{"compound": "monoclinic Na2Pa2USe6", "space_group": "#12", "method": "r2SCAN+rVV10", "ΔEf [eV per atom]": -1.5}
{"compound": "tetragonal RuPt2Al3", "space_group": "#123", "method": "r2SCAN meta-GGA", "nearest-neighbour bond length d(Ru–Al) [angstrom]": 2.58, "nearest-neighbour bond length d(Pt–Al) [angstrom]": 2.62}
{"compound": "orthorhombic rubidium ditungstate", "space_group": "#55", "method": "r2SCAN shifted to the HSE06 gap", "long-wavelength refractive index": 2.04, "electronic part of the relative permittivity (εel)": 4.18, "refractive index at 589 nm": 2.11, "long-wavelength birefringence": 0.126, "birefringence at a wavelength of 589 nm": 0.165, "Abbe's number": 20}
{"compound": "trigonal RbMnPuBr6", "space_group": "#163", "method": "r2SCAN+U", "Rb-site Vzz [×10²¹ V/m²]": -1.46, "Rb-site field-gradient asymmetry parameter": 0.14, "Rb quadrupolar coupling magnitude [MHz]": 4.73, "highest NQR transition frequency for Rb [MHz]": 2.37, "Mn-site Vzz [×10²¹ V/m²]": -0.32, "Mn-site field-gradient asymmetry parameter": 0.56}
{"compound": "cubic Ba2ScHfS6", "space_group": "#225", "method": "r2SCAN+rVV10", "⟨V_Bader⟩(Ba) [Å³]": 27.5, "⟨V_Bader⟩(Sc) [Å³]": 9.4, "⟨V_Bader⟩(Hf) [Å³]": 11.6, "⟨V_Bader⟩(S) [Å³]": 28.5}
{"compound": "monoclinic Ba3YPtRuO9", "space_group": "#12", "method": "r2SCAN meta-GGA", "ΔEf [eV per atom]": -2.4}
{"compound": "RbNaAg2Br4", "space_group": "I222", "method": "r2SCAN+rVV10 shifted to the HSE06 gap", "long-wavelength refractive index": 1.87, "electronic part of the relative permittivity (εel)": 3.51, "refractive index at 589 nm": 1.93, "long-wavelength birefringence": 0.116, "birefringence at a wavelength of 589 nm": 0.127, "threshold energy for direct absorption of 1 per micrometer [eV]": 3.60}
{"compound": "La3Pt4Ge2Si2", "space_group": "Immm", "method": "r2SCAN meta-GGA", "bulk modulus B [GPa]": 119}